Computed values

Crystal, Symmetry, Case, Theory, Remark, Result
indium copper oxide InCu7O4, P2/m, uniaxial [001] strain of -3%, SevenNet-0+D3(BJ) (machine-learned potential), doubtful: it relaxed to a cell whose proportions differ from the given one's by over 8%, energy relative to the unstrained structure 2.399 meV atom⁻¹; uniaxial tensile stress (negative in compression) -1.854 GPa
ordered CuIn0.5Ga0.5O2, P-3m1, shear strain of +4.5% between the [11-20] and [1-100] directions, GGA-PBEsol, -, energy relative to the unstrained structure 3.970 meV atom⁻¹; shear stress τ 2.291 GPa